Computed values

formula & symmetry & system & method & density of states within about 0.2 eV of the Fermi level [states/eV per atom] & mean Fermi velocity [10⁵ m/s] & energy relative to the unstrained cell [meV/atom] & mean in-plane stress, positive in tension [GPa] \\
\hline
Mg$_{2}$ScSn & P4/mmm & (001) in-plane biaxial strain of +2.4%, no out-of-plane cell relaxation & PBEsol & 0.396 & 6.180 & 11.53 & 3.399 \\